Ru(C6H6)(chd) adsorbed on Ru(10-15) precovered with 1.2 chd per nm² (1.69 nm² cell, chd: 1,3-cyclohexadiene) was studied in RPBE//rev-vdW-DF2 (remark: the same calculation in rev-vdW-DF2 missed its lab check on clean surfaces; an adsorbate's ring lies on the surface, and has nearly left its metal; an adsorbed state may be short-lived), where its ΔΔE_ads vs. clean surface (positive = weaker binding) equals 0.81 eV.

Within optB88-vdW//rev-vdW-DF2, HCOOH adsorbed on (CH<sub>3</sub>)<sub>3</sub>CN-precovered Mo(110) with 2.9 (CH<sub>3</sub>)<sub>3</sub>CN per nm² (lateral cell area: 1.75 nm²) (remark: the same calculation in rev-vdW-DF2 missed its lab check on clean surfaces; the clean surface's cell may differ in width) is found to have a ΔΔE_ads vs. clean surface (positive = weaker binding) of 0.42 eV.